{"formula": "the reaction Si2H6* → 2 SiH3* on Ru(0001) precovered with 5.9 O per nm²", "case": "1.02 nm² cell", "xc": "RPBE//rev-vdW-DF2", "remark": "an adsorbate has partly split; it may split as it lands", "forward barrier E_a,fwd, referenced to the adsorbed reactant [eV]": 0.53}